Calculated properties

Q: What does r2SCAN give for a Zn atom (bonded to 4 O; 3.24 Å from the defect) at interstitial H (charge -1; as H on metal; nearest metals Zn at 1.6 Å, Zn at 1.7 Å, Zn at 3.2 Å, Zn at 3.2 Å and Zn at 3.2 Å) in amorphous oxide of In and Zn in the atomic ratio 1:2 (remark: not checked against measurements; a learned potential made the glass; usually not the lowest form at this charge; without the cell's charged background, about 0.2 eV higher per unit of positive charge; with the core hole its sign may differ)?
A: The initial-state Zn 1s core-level binding energy shift relative to the Zn average in the defect-free film is -0.04 eV and the ΔE_B(Zn 1s, initial state) with respect to the same site in the defect-free cell is -0.03 eV.

Task: estimate the r2SCAN result for a Zn atom (neighbours O at 1.92, 1.98, 2.01 and 2.02 Å; nearest metal Zn at 2.85 Å) in amorphous In-Ga-Zn oxide (In:Ga:Zn = 3:1:1) (defect-free, quenched sample 5) (remark: not checked against measurements; a learned potential made the glass).
Answer: initial-state Zn 1s core-level binding energy shift relative to the Zn average in the defect-free film 0.10 eV

Task: estimate the r2SCAN result for a Zn atom (bonded to 4 O; 2.90 Å from the defect) at interstitial H (charge +1; as a hydroxyl; nearest metals Zn at 2.3 Å, Zn at 2.4 Å, In at 2.5 Å, In at 2.7 Å and Zn at 2.9 Å) in amorphous oxide of In and Zn in the atomic ratio 1:5 (remark: not checked against measurements; a learned potential made the glass; without the cell's charged background, about 0.2 eV higher per unit of positive charge; with the core hole its sign may differ).
Answer: initial-state Zn 1s core-level binding energy shift relative to the Zn average in the defect-free film 0.07 eV and ΔE_B(Zn 1s, initial state) with respect to the same site in the defect-free cell -0.02 eV

Task: estimate the r2SCAN result for a Zn atom (bonded to 4 O; 3.28 Å from the defect) at interstitial H (charge -1; as H on metal; nearest metals In at 1.8 Å, Ga at 2.2 Å, Ga at 2.5 Å, Ga at 2.7 Å and In at 2.8 Å) in amorphous 1:4:1 indium-gallium-zinc oxide (remark: not checked against measurements; a learned potential made the glass; usually not the lowest form at this charge; includes a lasting rearrangement of the glass; without the cell's charged background, about 0.2 eV higher per unit of positive charge; with the core hole its sign may differ).
Answer: initial-state Zn 1s core-level binding energy shift relative to the Zn average in the defect-free film -0.07 eV and ΔE_B(Zn 1s, initial state) with respect to the same site in the defect-free cell -0.43 eV

Task: estimate the r2SCAN result for a Zn atom (bonded to 4 O; 3.72 Å from the defect) at interstitial H (charge -1; as H on metal; nearest metals Zn at 1.6 Å, Zn at 1.6 Å, Ga at 3.0 Å, Zn at 3.5 Å and Zn at 3.6 Å) in amorphous oxide of Ga and Zn in the atomic ratio 1:2 (remark: not checked against measurements; a learned potential made the glass; usually not the lowest form at this charge; includes a lasting rearrangement of the glass; without the cell's charged background, about 0.2 eV higher per unit of positive charge; with the core hole its sign may differ).
Answer: initial-state Zn 1s core-level binding energy shift relative to the Zn average in the defect-free film -0.16 eV and ΔE_B(Zn 1s, initial state) with respect to the same site in the defect-free cell 0.26 eV

Q: What does r2SCAN give for a Zn atom (bonded to 4 O; 3.12 Å from the defect) at an O vacancy holding one H (charge -1; as H on metal; the missing O was bonded to 3 In and 1 Zn; nearest metals In at 2.0 Å, In at 2.1 Å, Zn at 2.4 Å, Zn at 3.2 Å and Zn at 3.2 Å) in amorphous In-Ga-Zn oxide (In:Ga:Zn = 2:1:3) (remark: not checked against measurements; a learned potential made the glass; it may ionize in a larger cell; metals trap two of the electrons, and in HSE06 such forms are almost never as stable as charge +1; includes a lasting rearrangement of the glass; without the cell's charged background, about 0.2 eV higher per unit of positive charge; with the core hole its sign may differ)?
A: The initial-state Zn 1s core-level binding energy shift relative to the Zn average in the defect-free film is -0.28 eV and the ΔE_B(Zn 1s, initial state) with respect to the same site in the defect-free cell is -0.08 eV.

Q: What does r2SCAN give for a Zn atom (bonded to 5 O; to 4 O without the defect; 2.36 Å from the defect) at interstitial H (charge +1; as a hydroxyl; nearest metals Zn at 2.4 Å, Ga at 2.4 Å, Ga at 2.5 Å, Zn at 2.6 Å and Ga at 2.7 Å) in amorphous oxide of Ga and Zn in the atomic ratio 2:1 (remark: not checked against measurements; a learned potential made the glass; without the cell's charged background, about 0.2 eV higher per unit of positive charge; with the core hole its sign may differ)?
A: The initial-state Zn 1s core-level binding energy shift relative to the Zn average in the defect-free film is -0.04 eV and the ΔE_B(Zn 1s, initial state) with respect to the same site in the defect-free cell is 0.23 eV.

Q: What does r2SCAN give for a Zn atom (bonded to 4 O; 3.07 Å from the defect) at an O vacancy with one H 3.4 Å away (charge -1; as H on metal; the missing O was bonded to 3 In and 1 Zn; the metals nearest to the vacant site are In at 1.7 Å, Zn at 2.0 Å, Zn at 2.2 Å, Zn at 2.7 Å and Zn at 3.0 Å) in amorphous In-Zn oxide (In:Zn = 1:3) (remark: not checked against measurements; a learned potential made the glass; it may ionize in a larger cell; metals trap two of the electrons, and in HSE06 such forms are almost never as stable as charge +1; without the cell's charged background, about 0.2 eV higher per unit of positive charge; with the core hole its sign may differ)?
A: The initial-state Zn 1s core-level binding energy shift relative to the Zn average in the defect-free film is -0.06 eV and the ΔE_B(Zn 1s, initial state) with respect to the same site in the defect-free cell is -0.20 eV.